DFT results

1. ordered WS1.5Se0.5 (space group P2_1/m): LDA theoretical energy gap 0.78 eV
2. Sc4In3N7 (space group C2/m): PBEsol theoretical energy gap 1.35 eV
3. Cd7SeSTe5 (space group Cm): HSEsol theoretical energy gap 1.17 eV
4. Zr2LaKO6 (space group P4/mmm): PBE theoretical energy gap 3.09 eV
5. Ge2OF2 (space group C2/m), -0.5% biaxial strain in the (001) plane: HSE06@PBE theoretical energy gap 4.04 eV
6. VTiO4 (space group Cmmm), lattice fixed to that of TiNbO4: PBE theoretical energy gap 0.00 eV
7. NaLi2As (space group Fm-3m): PBE theoretical energy gap 1.06 eV
8. ordered Mg0.5Cd0.5TiO3 (space group R3), under uniaxial strain of +2.4% in the [1-100] direction: PBE0 theoretical energy gap 5.46 eV